compound & case & theory & remark & C_Q(¹⁷O) [MHz] & electric field gradient asymmetry parameter \\
\hline
InGaZnO4 in the amorphous phase & O atom (bonded to 2 In and 2 Ga; 3.31 Å from the defect) at an O vacancy (charge 0; the missing O was bonded to 2 In, 1 Ga and 1 Zn; nearest metals In at 2.1 Å, Zn at 2.2 Å, In at 2.3 Å, Ga at 2.4 Å and Zn at 3.3 Å) & r2SCAN & such values missed their lab check; a learned potential made the glass & -2.88 & 0.74 \\